DFT results

ThOSe [P4/nmm], (100) surface, 6.0 Å film; DFT-r2SCAN; mean nearest-neighbour (NN) spacing: 2.519 Å; vertical distance between the film's topmost and bottommost nuclei: 5.085 Å; shortest interatomic contact: 2.197 Å
Heusler Ru2FeSn (110), 8.7 Å slab; DFT (LDA) (remark: doubtful: it includes the strain energy of another functional's geometry); γ_surf: 2.15 J/m2